PbHfO3/Sr0.5Ca0.5Zr0.25Ti0.75O3 heterojunction on KTaO3(001); a dielectric-dependent hybrid+SOC; valence band step from Sr0.5Ca0.5Zr0.25Ti0.75O3 to PbHfO3: 0.876 eV; calculated bandgap of PbHfO3: 3.05 eV; calculated bandgap of Sr0.5Ca0.5Zr0.25Ti0.75O3: 3.84 eV
face-centered cubic Au(110)/cubic TiPtGe(110); r²SCAN+rVV10; minimum interfacial distance: 2.64 Å; potential step due to the interface dipole: 0.603 eV
hexagonal NdGa2(0001)/tetragonal Ag4SiO4(101); r²SCAN+rVV10 with HSE06 band edges (remark: this method failed a lab check: a barrier's change between two metals on one substrate; 4f levels left out); electron Schottky barrier: 0.245 eV; hole Schottky barrier: 1.55 eV
body-centered cubic Mo(110)/chalcopyrite AgAlTe2(101), fit 2; r²SCAN+rVV10 (remark: this method failed a lab check: work of separation); work of separation per unit area: 2.08 J/m^2
zirconium monogermanide (ZrGe) [Pnma, #62]; r2SCAN; minimal coincident interface area with diamond(001) within 2% mismatch: 76 Å²; ε_misfit (best simple match on diamond(001)): 9.1 %
vertical PbFI/In2Se3-tet heterostructure of monolayers; r²SCAN+rVV10 with HSE06 band edges; conduction band step from In2Se3-tet to PbFI: -0.182 eV
GaPO4(01−12) (berlinite type) with a Cu(001) overlayer; r²SCAN+rVV10 (remark: this method failed a lab check: a work of adhesion's change between two substrates); interface separation energy: 0.890 J/m^2; interfacial work of adhesion (bounded above by 2γ of the metal): 0.893 J/m^2; wetting angle: 124 degrees
1L α-In2Se3 (tetrahedral In down) on a Tl(0001) electrode; r²SCAN+rVV10 with HSE06 band edges (remark: this method failed a lab check: a barrier's change between two contacts, against spectra); electron Schottky barrier: 0.0426 eV; hole Schottky barrier: 1.50 eV
ZrO2(100) (polar orthorhombic hafnia structure) with a Cr(110) overlayer; r²SCAN+rVV10 with HSE06 band edges; electron Schottky barrier: 1.28 eV
P212121 BaSiO3(001) on Pnnm RuAs2(001), fit 2; r²SCAN+rVV10; work of separation per unit area: 0.825 J/m^2; minimum interfacial distance: 2.03 Å; potential step due to the interface dipole: -1.93 eV
tetragonal SrGa4(101)/orthorhombic Sr2SnS4(100); r²SCAN+rVV10 with HSE06 band edges (remark: this method failed a lab check: a barrier's change between two metals on one substrate); electron Schottky barrier: 0.705 eV; hole Schottky barrier: 2.88 eV
chalcopyrite CuAlTe2(110)/orthorhombic Ca2Si(011) interface; r²SCAN+rVV10 with HSE06 band edges; valence band step from Ca2Si to CuAlTe2: -0.501 eV; conduction band step from Ca2Si to CuAlTe2: 0.934 eV